DFT results

According to HSE06 on r2SCAN geometries, an In atom (neighbours O at 2.09, 2.14, 2.17, 2.19 and 2.21 Å; nearest metal Ga at 3.12 Å; 2.58 Å from the defect) at an O vacancy (charge +1; the missing O was bonded to 1 In and 2 Ga; nearest metals Ga at 1.9 Å, In at 2.6 Å, Ga at 2.8 Å, In at 3.2 Å and Ga at 3.5 Å) in amorphous In-Ga-Zn oxide (In:Ga:Zn = 2:3:1) (remark: not checked against measurements; a learned potential made the glass; it may ionize in a larger cell; this method's Ga and In couplings were 30 to 70% too small in two measured radicals; the isotropic part lacks core polarization; this form is never the stable one in HSE06) has a Fermi contact term for ¹¹⁵In of 350 MHz, a principal ¹¹⁵In hyperfine coupling constant of least magnitude of 339 MHz, a ¹¹⁵In hyperfine interaction along the principal axis of second-strongest coupling of 340 MHz and a ¹¹⁵In hyperfine coupling tensor principal component (largest in magnitude) of 370 MHz.
At the LAK on r2SCAN geometries level, an In atom (neighbours O at 2.01, 2.08, 2.18, 2.23 and 2.24 Å; nearest metal Zn at 2.93 Å; 5.02 Å from the defect) at an O vacancy (charge +1; the missing O was bonded to 1 In, 1 Ga and 2 Zn; nearest metals Zn at 1.8 Å, Zn at 1.8 Å, In at 2.6 Å, Ga at 2.9 Å and Zn at 3.5 Å) in In-Ga-Zn oxide (amorphous, 5:1:6 metal atomic ratio) (remark: not checked against measurements; a learned potential made the glass; it may ionize in a larger cell; the isotropic part lacks core polarization; this form is never the stable one in HSE06) shows a Fermi contact term for ¹¹⁵In of 73.2 MHz, a principal ¹¹⁵In hyperfine coupling constant of least magnitude of 70.1 MHz, a ¹¹⁵In hyperfine interaction along the principal axis of second-strongest coupling of 70.3 MHz and a ¹¹⁵In hyperfine coupling tensor principal component (largest in magnitude) of 79.2 MHz.